Calculations on SrAmTiO4 [I4mm] with r2SCAN+U yield a largest spin moment within a sphere of 5.99 μB.